Computed values

Formula  Symmetry  Case  Method  Remark  Result  experiment
HfSi  -  (001) film, about 8 Å thick, with Pt for the outermost Hf  PBEsol  -  work function 4.88 eV  -
SnSi5  P21/m  -  PET-MAD-S 1.6 (machine-learned potential)  -  transverse speed of sound in a polycrystal 3.790 km/s; elastic Debye temperature 445.1 K  -
(10-10) wurtzite GaAs surface  -  film thickness 10.5 Å  PBE  -  mean distance to the nearest neighbour 2.451 Å; distance between the film's outermost nuclei 8.719 Å; shortest distance between two atoms 2.391 Å  -
(010) Hf2W2N5 surface  #12  film thickness 6.4 Å  rev-vdW-DF2  -  density of states within about 0.2 eV of the Fermi level 0.337 states/eV per atom  -
W2Mo2Ge3Si5  #6  neutral Ge on the Mo site (Ge_Mo) (next to 3 Ge and 7 Si), 24-atom supercell, elemental reference states  TPSS  doubtful: it includes the strain energy of another functional's geometry  formation energy 5.18 eV  -
Na2TaNbO6  #99  -  MACE-MPA-0 (machine-learned potential)  -  shear modulus (Hill average) 64.08 GPa; Young's modulus (Hill average) 165.8 GPa; elastic constant C11 276.9 GPa; elastic constant C12 130.0 GPa; elastic constant C13 85.16 GPa; elastic constant C33 143.3 GPa  -
CdZnCl2Br2  Cm  -  LDA  -  hole mass (harmonic mean over directions) 1.017 m_e  -
HfTaSSe3  #8  Sb dopant on a S site (Sb_S), 25% Sb-doped  rev-vdW-DF2  -  density of states within about 0.4 eV of the Fermi level 0.365 states/eV per atom  -
Ge3Si3N8  #174  neutral N vacancy (V_N) (next to 3 Si), 28 atoms/cell  PBE  -  net spin moment of the cell 1 μB; largest spin moment on one atom 0.048 μB  -
RuFe2Pd  #123  -  PBEsol  not the ground state  density of states within about 0.2 eV of the Fermi level 1.584 states/eV per atom; spin polarisation near the Fermi level -26.47 %; largest spin moment on one atom 2.789 μB  -
rutile-type ZrO2  P42/mnm  (100) surface, 9.8 Å film  PBE  -  electron affinity 3.63 eV  ZrO2 (phase not stated): electron affinity 2.07 eV
AlIn2GaP3As  #1  -  PET-OMat-S (machine-learned potential)  -  energy of mixing from In3GaP3As and Al3GaP3As in the Cm structure 7.037 meV/atom  -
trigonal Te  P3121  (10-11) surface, 14.8 Å film  revPBE+D3(BJ)  -  work function 5.08 eV  Te (A8, P3121): work function 4.76 eV (photoelectric)
GaBP2  P3m1  neutral P-on-Ga antisite, 36-atom cell, from the pure elements  PBEsol  -  formation energy 1.54 eV  -
HfZr3O8  Amm2  neutral Zr vacancy (site 2 of 2), 24-atom cell  PBEsol  -  mean outward shift of the defect site's first shell of neighbours 0.280 Å; largest shift of a host atom 0.357 Å  -
cubic NiAs2  -  -  r2SCAN  -  density of states within about 0.4 eV of the Fermi level 0.256 states/eV per atom  -